## CoCl* + H* → Co* + HCl* on Co(0001)
r2SCAN+rVV10//rev-vdW-DF2 results
remark: the same calculation in rev-vdW-DF2 missed its lab check; probably too high; no saddle, and the path may rise further
proposed-path barrier height with the reactants adsorbed far apart as the zero of energy: 2.04 eV

## RhCl(CO)2 + H → Rh(CO)2 + HCl reaction with all species adsorbed on Rh(111)
r2SCAN+rVV10//rev-vdW-DF2 results
remark: the same calculation in rev-vdW-DF2 missed its lab check; no saddle, and the path may rise further; the slab's lower magnetic state isn't used
proposed-path barrier height with the reactants adsorbed far apart as the zero of energy: 1.99 eV

## Mo(110) surface reaction step Zn(C2H5)2(s) + MoF5(s) → Zn(C2H5)2F(s) + MoF4(s), with (s) denoting an adsorbed surface species
r2SCAN+rVV10//rev-vdW-DF2 results
remark: the same calculation in rev-vdW-DF2 missed its lab check; no saddle, as the path falls straight to the products; the top lies below the separated reactants or products
proposed-path barrier height with the reactants adsorbed far apart as the zero of energy: -0.01 eV

## elementary step Al(CH3)3* + RuCl2(CO)3* → Al(CH3)3Cl* + RuCl(CO)3* on Al-terminated RuAl(100)
r2SCAN+rVV10//rev-vdW-DF2 results
remark: the same calculation in rev-vdW-DF2 missed its lab check; no saddle, as the path falls straight to the products; the top lies below the separated reactants or products
proposed-path barrier height with the reactants adsorbed far apart as the zero of energy: -0.03 eV

## reaction Al(N(CH3)2)3* + Co(tmeda)Cl2* → Al(N(CH3)2)3Cl* + Co(tmeda)Cl* on Al/Co-terminated CoAl(110), tmeda: tetramethylethylenediamine
RPBE//rev-vdW-DF2 results
remark: may include the slab's own magnetism; close to its periodic image, so may depend on the cell's size; the barrier may be far too high, as the path may not begin at the reactant's lowest pose; no saddle, as the path falls straight to the products
proposed-path barrier height with the reactants adsorbed far apart as the zero of energy: 1.61 eV

## the reaction AlCl* + H* → Al* + HCl* on Al/Rh-terminated RhAl(110)
optB88-vdW//rev-vdW-DF2 results
remark: the same calculation in rev-vdW-DF2 missed its lab check; no saddle, and the path may rise further; the top lies below the separated reactants or products
proposed-path barrier height with the reactants adsorbed far apart as the zero of energy: 2.17 eV

## the reaction NH3* + F* → NH2* + HF* on Si-terminated IrSi(011) (axes b < a < c)
r2SCAN+rVV10//rev-vdW-DF2 results
remark: the same calculation in rev-vdW-DF2 missed its lab check; no saddle was found on the path; the top lies below the separated reactants or products
proposed-path barrier height with the reactants adsorbed far apart as the zero of energy: 1.71 eV

## the reaction Al(CH3CH(CH2)CH3)3* + ScBr3* → Al(CH3CH(CH2)CH3)3Br* + ScBr2* on Al/Sc-terminated Al3Sc(111)
r2SCAN+rVV10//rev-vdW-DF2 results
remark: the same calculation in rev-vdW-DF2 missed its lab check; no saddle was found on the path
proposed-path barrier height with the reactants adsorbed far apart as the zero of energy: 1.32 eV